Simulation summary

| formula | case | functional | remark | result |
|---|---|---|---|---|
| monolayer NbOBr$_2$ in the NbOI$_2$ structure | at +2% biaxial strain, uniform polarization reversal at fixed lattice, s is the path length over all atoms | r²SCAN+rVV10 | not checked against measurements | polar displacement of the metals along the metal-oxygen chain axis at s = 0.06 Å 0.17 Å; polar displacement of the metals along the metal-oxygen chain axis at s = 0.12 Å 0.14 Å; polar displacement of the metals along the metal-oxygen chain axis at s = 0.2 Å 0.09 Å; polar displacement of the metals along the metal-oxygen chain axis at s = 0.29 Å 0.02 Å; polar displacement of the metals along the metal-oxygen chain axis at s = 0.38 Å 0.00 Å |
| monolayer NbOCl$_2$ in the NbOI$_2$ structure | at +2% biaxial strain, uniform polarization reversal at fixed lattice, s is the path length over all atoms | r²SCAN+rVV10 | not checked against measurements | polar displacement of the metals along the metal-oxygen chain axis at s = 0.06 Å 0.17 Å; polar displacement of the metals along the metal-oxygen chain axis at s = 0.13 Å 0.14 Å; polar displacement of the metals along the metal-oxygen chain axis at s = 0.2 Å 0.09 Å; polar displacement of the metals along the metal-oxygen chain axis at s = 0.3 Å 0.03 Å; polar displacement of the metals along the metal-oxygen chain axis at s = 0.39 Å 0.00 Å |